Fe4IrRhSi2 (P-4m2, #115) by HSE06 (remark: doubtful: it includes the strain energy of another functional's geometry) -> formation energy -0.44 eV/atom
dichlorodifluoromethane (Fdd2, #43), at a pressure of 4 GPa by TASK -> calculated electronic band gap 6.85 eV
K2MnCl4Br2 (I4/mmm), +2.4% uniaxial strain along [001], other dimensions held by GW (G₀W₀@r²SCAN) -> calculated electronic band gap 2.85 eV
HfO2Se2Zr (Pmm2, #25), at a pressure of 2 GPa by PBEsol -> lowest q = 0 optical phonon frequency ν_opt (minus sign if imaginary) 28.10 cm⁻¹
CrPPt6 (P4/mmm, #123) by MACE-MPA-0 (machine-learned potential) -> formation energy -0.09 eV/atom
AlTa2W5 (Pm, #6) by r²SCAN+SOC -> electronic DOS in a window of about ±0.2 eV centered on the Fermi energy 0.496 states/eV per atom
Cr3S4 (R-3, #148), at a pressure of 2 GPa by mBEEF -> electronic DOS in a window of about ±0.4 eV centered on the Fermi energy 0.600 states/eV per atom
Al3C2NTi9 (P-3m1, #164) by r2SCAN -> electronic DOS in a window of about ±0.4 eV centered on the Fermi energy 0.769 states/eV per atom